r2SCAN meta-GGA gives RhSe [P6₃/mmc, #194] a ΔHf of -0.30 eV per atom.

GGA-PBE predicts that ZnPt₂Tb [P6₃/mmc, #194] has a ΔHf of -0.96 eV per atom.

r2SCAN+U predicts that MoAgF₆ [P4₂/mcm, #132] has a ΔHf of -2.31 eV per atom.

optB86b-vdW gives SnLaBr₅ [Amm2, #38] a ΔHf of -1.45 eV per atom.

r2SCAN meta-GGA gives BaPbMn2O6 [P63mc] a ΔHf of -2.14 eV per atom.

r2SCAN meta-GGA predicts that AuCaSi [P6̄m2, #187] has a ΔHf of -0.71 eV per atom.

r2SCAN+D4 predicts that C₃O₃N₃Cl₃ [C2/c, #15] has a ΔHf of -0.31 eV per atom.

r2SCAN meta-GGA gives InNa₅Se₄ [C2/c, #15] a ΔHf of -1.16 eV per atom.